[HSE06-D3//r²SCAN+rVV10] Ti(OiPr)4 adsorbed on hydroxylated rutile SnO2(110), with 4.7 terminal OH and 4.7 bridging OH per nm², coverage 0.58 per nm², reacted: TiC12H29O4 (with H from the surface, on O) (remark: not checked against measurements; depends on the slab's thickness; other products may be lower): E_ads for reactive adsorption from the gas phase (negative if exothermic) = -1.83 eV
[rev-vdW-DF2] solid Mo(C5H8N2)(CO)5 (C5H8N2 has SMILES Cn1[c-][n+](C)cc1), molecular crystal, space group Cc, 4 formula units per primitive cell, hypothetical packing copied from the Cr analogue (remark: this method missed its lab check on differences between like compounds): Δ_subE_ZPE = -5.0 kJ/mol
[r²SCAN+rVV10] α-cristobalite SiO2(101) with 4.9 single silanols per nm², band of the bend of OH bonded to Si (mixed with the Si-O stretch of O bonded to Ru and Si; motion of the slab's own bonds; the 2nd highest in wavenumber of 3 such; one mode per cell) at the reacting site after the step O-Ru(C5H5)(CO)2* + H2O → O-Ru(OH)(CO)2* + CpH (earlier: RuCpEt(CO)2 binds at O-H and loses Et as C2H6), 1.6 nm² cell (remark: not checked against measurements; the product may have lower forms): surface-normal component of the infrared intensity per cell = 18 km/mol
[HSE06] 4H-SiC (space group P63mc), Sc on Si's site next to a vacancy of Si, on the quasi-cubic site of Si and the quasi-cubic site of Si, net spin 2 μB at charge -1 and 3 μB at charge -2, in a metastable form at charge -2 (remark: the same atoms are lower as another defect; the spin is unsure; the pair isn't bound at some charges): ΔQ (-1/-2) = 3.91 amu^½ Å, maximum ionic displacement between the -1 and -2 charge states = 0.68 angstrom
[r²SCAN on r²SCAN+rVV10 geometries] amorphous Si-O-C network in which 9% of the atoms are C and none are H (model stoichiometry Si42C10O64), reaction Si-C + HCl → Si-Cl + H-C of one molecule with one Si-C bond, lowest obtained in a survey of bonds of the same type (remark: the same calculation in r2SCAN+rVV10 missed its lab check on reaction energies; the glass is a bond-switching model): reaction energy ΔE referenced to the isolated molecule and the bare glass, negative if favorable = -1.60 eV
[ωB97M-V//ωB97X-D3(BJ)] intermediate of the gas-phase ligand exchange Cu(P(CH3)3)(acac) + Al(CH3)3 → Cu(P(CH3)3)(CH3) + Al(acac)(CH3)2, singlet, with both the old and the new bonds, off the path; acac: acetylacetonate (remark: not checked against measurements): ΔH_298 with respect to the isolated reactants = -121.2 kJ/mol
[PBEsol (partly with r²SCAN force constants) + T-matrix] β-gallium sesquioxide, Fe interstitial (Fe_i), q = +3, spin state 2S = 5 (remark: not checked against measurements; the defect's scattering is probably a little low; a charged defect's resonance can depend on the cell's size; leaves out scattering by the defect's spin or reorientation; rough, as a distortion around the defect is nearly unstable): ν_res, lowest resonant scattering frequency of phonons, sharp or broad, from phase shifts = 1.9 THz
[r²SCAN+rVV10] hydroxylated α-Al2O3(0001) surface with 15.3 bridging OH groups per nm², band of the bend of OH bonded to two Al and Hf (mixed with the bend of OH bonded to two Al; the lower in wavenumber of 2 such; 2 modes per cell) at the reacting site before the step O-H* + (O)2HfCl2* → (O)3HfCl* + HCl (earlier: HfCl4 binds at O-H and loses Cl as HCl, then the grafted group loses Cl as HCl to another O-H), 1.4 nm² per periodic cell (remark: such values missed their lab check in r2SCAN+rVV10): harmonic band position averaged over modes with intensities as weights = 749 cm⁻¹